First-principles data

With RPBE, we obtain for Mg-doped Ir Σ5 (210)[001] symmetric tilt grain boundary (fcc) (one solute atom per 0.83 nm²) (remark: the same calculation in r2SCAN missed its lab check) a segregation energy at the most stable site, relative to a substitutional site in bulk Ir (negative = favorable segregation) of -0.59 eV.